Calculated properties

Within r2SCAN meta-GGA, Nb substituting for Si at an a-type threading edge dislocation (TED) in silicon carbide (P6_3mc, #186) (4H polytype, Burgers vector 1/3⟨11-20⟩, line along [0001], glide plane (1-100), lowest core structure found, one defect per 10.1 Å of line) is found to have a distance between Nb and its closest neighboring atom at the core, charge 0 of 1.93 Å, a Löwdin charge on Nb at the dislocation core in charge state 0 of 1.07 e, a Hirshfeld magnetic moment of Nb at the dislocation core in charge state 0 of 0.16 μ_B, a core-centre distance of the minimum-energy site, charge 0 of 0.8 Å and a percentage excess in Voronoi volume, in the pristine core, at its preferred site in charge state 0 of 36.3 %.
Nb_Ta at the 1/2⟨111⟩ edge dislocation in tantalum (Im-3m, #229) (Burgers vector 1/2⟨111⟩, line along ⟨112⟩, glide plane (110), one defect per 8.0 Å of line) was studied in DFT (PBEsol), where its nearest-neighbor distance of Nb in the bulk equals 2.83 Å and its Löwdin partial charge of Nb in bulk material equals 0.05 e.